We ran PBEsol on the (100) face of CrB-type scandium monosilicide (thickness t = 4.0 Å) and found that its surface energy is 1.98 J/m2.
We ran HSE06 on Hg$_3$Zn$_2$S$_5$ in Cm and found that its theoretical widest gap near the Fermi level is 0.870 eV and its theoretical gap between filled and empty levels is 0.870 eV.
We ran r2SCAN+SOC on CsRbPdS$_2$ in Imm2 and found that its volume is 28.1 Å³/atom.
We ran PBEsol on AlBi2Se4 in Pbam, No. 55 and found that its density of states within about 0.4 eV of the Fermi level is 0.364 states/eV per atom.